DFT results

MACE-MPA-0 (machine-learned potential) gives AlCa₂Ba (P4/mmm) a bulk modulus K of 19 GPa.